HSE06 hybrid DFT run on Cs2CrF5 (space group P4/mmm, #123) finished: narrowing of the HSE06 gap on aligning the spins = 0.64 eV, HSE06 gap with parallel spins = 4.35 eV
r2SCAN+U run on NiTeO3·H2O (space group Ama2) finished: net magnetic moment = 0.0 μB per atom
r2SCAN meta-GGA run on TlCdI3 (space group Cc, #9) finished: formation energy = -0.7 eV per atom
r2SCAN+U run on Mg2MnWO6 (space group P-1, #2) finished: formation energy = -2.5 eV per atom
r2SCAN+U+rVV10 run on Cs3Mn2Cl9 (space group Cm, #8) finished: formation energy = -1.8 eV per atom
r2SCAN meta-GGA run on KBr3 (space group P4/mmm, #123) finished: formation energy = -1.0 eV per atom
DFT (PBE) run on WCoB (space group Pnma, #62) finished: formation energy = -0.4 eV per atom
r2SCAN meta-GGA run on FeTiF6 (space group R-3, #148) finished: density = 3.31 g/cm³, energy above competing phases = -59 meV/atom, cohesive energy = 5.04 eV/atom